Calculated properties

Formula  Space group  System  Theory  Remark  Result
4H-SiC  P63mc  P on C's site next to interstitial H, on the hexagonal site of C, net spin 0 μB at charge +2 and 1 μB at charge +1, in a metastable form at charge +2  HISS  one charge is never the lowest (negative U); the pair isn't bound at some charges; the carrier changes its orbital on the way; one vibration describes it poorly; such barriers missed their lab check, and real ones can be far lower  classical thermal barrier for hole capture from the 1D configuration-coordinate model, starting charge state +1 0.00 eV
monoclinic HfO2  P21/c  Sr on Hf's site next to a vacancy of O, on the O site with 3 Hf neighbours at a mean 2.08 Å, net spin 1 μB at charge -1 and 0 μB at charge -2  HSE06  such barriers missed their lab check, and real ones can be far lower  classical activation energy for electron capture at charge -1, from the CC diagram 0.01 eV; electron capture barrier from Marcus theory (initial charge state -1) 0.01 eV
anatase TiO2  I41/amd  Mn on Ti's site, net spin 3 μB at charge 0 and 4 μB at charge -1  r2SCAN  such barriers missed their lab check, and real ones can be far lower  classical activation energy for electron capture at charge 0, from the CC diagram 0.06 eV
beta-Ga2O3  C2/m  C on O's site next to a vacancy of O, on the O site with 3 Ga neighbours at a mean 1.91 Å and the O site with 4 Ga neighbours at a mean 2.01 Å, net spin 1 μB at charge +1 and 0 μB at charge 0, in a metastable form at charge 0  r2SCAN  one charge is never the lowest (negative U); a lower electronic state was found; such barriers missed their lab check, and real ones can be far lower  classical activation energy for electron capture at charge +1, from the CC diagram 0.24 eV; electron capture barrier from Marcus theory (initial charge state +1) 0.24 eV
baddeleyite (zirconia)  -  N on the O site (N_O), on O bonded to 3 Zr at 2.09 Å on average, magnetization 0 μB per cell at charge +5 and 1 μB per cell at charge +4  HSE06  it has rearranged away from the named sites; such barriers missed their lab check, and real ones can be far lower  classical activation energy for electron capture at charge +5, from the CC diagram 2.28 eV; electron capture barrier from Marcus theory (initial charge state +5) 1.64 eV
wurtzite aluminum nitride  P63mc  Ta on the Al site (Ta_Al), total magnetization (μB): 1 for q = +1, 2 for q = 0  r2SCAN  the carrier changes its orbital on the way; from an extrapolated curve; such barriers missed their lab check, and real ones can be far lower  classical thermal barrier for hole capture from the 1D configuration-coordinate model, starting charge state 0 2.44 eV
wurtzite gallium nitride  P63mc  Mn-Ge pair (Mn_Ga–Ge_Ga), total magnetization (μB): 3 for q = +2, 4 for q = +1  HISS  the pair isn't bound at some charges; such barriers missed their lab check, and real ones can be far lower  classical thermal barrier for hole capture from the 1D configuration-coordinate model, starting charge state +1 0.01 eV; E_b (Marcus), hole capture, q = +1 0.02 eV
diamond cubic silicon  Fd-3m  Se-Au pair (Se_Si–Au_Si), total magnetization (μB): 1 for q = 0, 0 for q = -1  HISS  from an extrapolated curve; such barriers missed their lab check, and real ones can be far lower  classical thermal barrier for hole capture from the 1D configuration-coordinate model, starting charge state -1 1.56 eV
ordered Hf0.5Zr0.5O2  Pc  N interstitial (N_i), total magnetization (μB): 0 for q = +1, 1 for q = 0  HSE06  one vibration describes it poorly; from an extrapolated curve; such barriers missed their lab check, and real ones can be far lower  classical activation energy for electron capture at charge +1, from the CC diagram 0.05 eV